transition-state theory on optB88-vdW//r2SCAN+rVV10 predicts that the reaction [C5H14NSi]* + CoCp2 → C5H5* + [C5H14NSi]Co(C5H5)* (CoCp2 = bis(cyclopentadienyl)cobalt) at a full inhibitor layer of (dimethylamino)trimethylsilane (bound by SiMe3(NMe2) → SiC5H14N* + ½ H2; 1.9 per nm²) on bare Ru(0001) surface (A = 1.57 nm², P = 10 Pa) (remark: not checked against measurements; from a constrained structure, not a true saddle; its electronic state is in doubt; with estimated vibrations) has a decadic logarithm of the rate coefficient in s⁻¹ for reaction out of the adsorbed state at 250 °C of -25.5.